[r²SCAN+rVV10] CsPa₃O₂N₄ (space group #164): bulk modulus = 134 GPa
[DFT-r2SCAN] Sr₅MoO₈ (space group #58): bulk modulus = 98 GPa
[r²SCAN+rVV10] Li₄Sr₂SbTe₂Br (space group #156): bulk modulus = 24 GPa
[DFT-r2SCAN] YIrZn (space group #62): bulk modulus = 125 GPa
[r²SCAN+rVV10] LaAg₂Sb₂ (space group #63): bulk modulus = 71 GPa
[DFT-r2SCAN] MnNi₂Pt₃ (space group #65): bulk modulus = 215 GPa
[DFT-r2SCAN] Sc₅Th₂Zr₃C₂N₈ (space group #8): bulk modulus = 179 GPa
[DFT-r2SCAN] KLi₂Al₃Si₂O₁₀ (space group #5): bulk modulus = 47 GPa
[DFT-r2SCAN] Ba5Sn4O13 (space group P4/mmm): bulk modulus = 139 GPa
[DFT-r2SCAN] Ba2Ca13Pt6In3 (space group C2/m): bulk modulus = 39 GPa
[DFT-r2SCAN] Sr₃IrO₆ (space group #167): bulk modulus = 93 GPa
[DFT-r2SCAN] MnCr3O6 (space group P21): bulk modulus = 224 GPa